rhombohedral MgAl7 [R-3m] by PET-MAD-S 1.6 (machine-learned potential) -> G_Hill 37.30 GPa, Young's modulus E in the Hill approximation 96.32 GPa, elastic stiffness coefficient c11 127.3 GPa, elastic stiffness coefficient c12 53.43 GPa, elastic stiffness coefficient c13 48.99 GPa, elastic stiffness coefficient c33 134.2 GPa